crystal; symmetry; method; remark; formation energy from the elements [eV per atom]
NbTa5N6; Cm; PBEsol; -; -1.34
HfTaNb2C4; C2/m; PBEsol; -; -0.76
Ni4Nb3B7; Cmcm; PBE; -; -0.56
In2SbBr; P-6m2; PBEsol+D3(BJ); doubtful: it includes the strain energy of another functional's geometry; -0.04